Simulation summary

Formula & Symmetry & Case & Theory & Remark & Fraction of the adsorbate-free film's ballistic conductance along the same lattice direction \\
\hline
iridium (Ir) & Fm-3m, no. 225 & freestanding 1.09 nm thick membrane with (110) surface orientation, made, 8 atomic layers, with 9.5 O atoms/nm² adsorbed in an ordered layer on the top face, 300 K, current along [1-10] & PBEsol on rescaled r²SCAN geometries & not checked against measurements; for the clean film: a lower magnetic state may have been missed; for the clean film: functionals differ widely on its moments & 0.846 \\